compound  space group  theory  atomic volume [Å^3/atom]
Mn2F3  P-3m1  r²SCAN+U  13.4
CuNi4O5  No. 12  r2SCAN  9.2
HfNiGa  No. 189  PBE  15.6
NaFePt2O6  No. 11  r²SCAN+U  13.3